First-principles data

Q: What does DFT-r2SCAN give for a Ga atom (bonded to 4 O at 1.82 to 1.88 Å) in amorphous InGaZnO4 (cooled at 3 K/ps) (defect-free, quenched sample 5) (remark: such values missed their lab check; a learned potential made the glass)?
A: The C_Q(⁷¹Ga) is 12.1 MHz and the quadrupolar asymmetry parameter ηQ is 0.77.

Task: estimate the HSE06 ΔSCF on r2SCAN+rVV10 geometries result for a surface O atom (bonded to Si, and to B of the adsorbate; 0.3 Å below the adsorbate-free surface's top heavy atom) beside the adsorbed product of the step O-H* + BCl3 → O-BCl2* + HCl on α-cristobalite SiO2(101) surface with 4.9 single silanol groups per nm² (surface coverage 0.61 nm⁻²) (remark: its lab check passed, but had no case like this; the product may have lower forms).
Answer: O 1s binding energy (referenced to the vacuum level of the adsorbate-free surface, calibrated to one measured line) 538.65 eV and ΔEB(O 1s) relative to the substrate line 0.70 eV